Calculated properties

Q: What does RPBE//rev-vdW-DF2 give for H2O2 on Ir(111) with 1.9 preadsorbed MeCp ligands per nm² (periodic surface cell of 1.61 square nanometres) (remark: the same calculation in rev-vdW-DF2 missed its lab check on clean surfaces)?
A: The adsorption energy E_ads (negative = bound) is 0.01 eV.